Calculated properties

transition-state theory on rev-vdW-DF2//r2SCAN+rVV10 gives the reaction GeH4(g) → GeH3* + H* (dissociative adsorption) at two bonded surface atoms (bare Ge and bare Ge) on otherwise H-covered Si(110) (1.25 nm² cell) (remark: r2SCAN+rVV10 missed its lab check on barriers) a common logarithm of the barrier-crossing frequency per free site, in s⁻¹, from the gas at 1 Torr and 400 °C of -1.3, a common logarithm of the barrier-crossing frequency per free site, in s⁻¹, from the gas at 1 Torr and 600 °C of -0.3, a common logarithm of the barrier-crossing frequency per free site, in s⁻¹, from the gas at 1 Torr and 800 °C of 0.4, a common logarithm of the barrier-crossing frequency per free site, in s⁻¹, from the gas at 1 Torr and 1000 °C of 1.0, a log10 of the rate coefficient in s⁻¹ for crossing the barrier out of the adsorbed state at 400 °C of 6.2 and a log10 of the rate coefficient in s⁻¹ for crossing the barrier out of the adsorbed state at 600 °C of 7.5.